Computed values

| Crystal | Symmetry | Functional | Remark | Result |
|---|---|---|---|---|
| BaCuPO4Cl | P212121 | r²SCAN | - | C11 124 GPa; C12 41.7 GPa; C13 34.5 GPa; C22 86.9 GPa; C23 47.3 GPa; C33 101 GPa |
| AlZrSc4 | Cmmm | r²SCAN | - | C44 47.7 GPa; C55 59.8 GPa; C66 47.0 GPa |
| Ti4NbN4 | I4/m | r²SCAN | - | C11 510 GPa; C12 156 GPa; C13 146 GPa; C33 465 GPa; C44 135 GPa; C66 165 GPa |
| InZn5 | C2/m | r²SCAN | - | C46 -14.1 GPa |
| Ba2CaSe3 | P-3m1 | r²SCAN+rVV10 | - | C11 74.1 GPa; C12 24.6 GPa; C13 31.8 GPa; C33 72.4 GPa; C44 35.3 GPa; C14 10.5 GPa |
| InCuPtNi | F-43m | r²SCAN | elastically unstable | C11 130 GPa; C12 193 GPa; C44 70.5 GPa |
| Al2EuCl8 | P2/c | r²SCAN+rVV10 | - | C44 9.6 GPa; C55 5.3 GPa; C66 2.5 GPa; C15 1.6 GPa; C25 0.9 GPa; C35 -2.0 GPa |
| Sc8Ge3PTe4 | R-3m | r²SCAN | - | C11 139 GPa; C12 39.1 GPa; C13 47.7 GPa; C33 129 GPa; C44 57.5 GPa; C14 -14.2 GPa |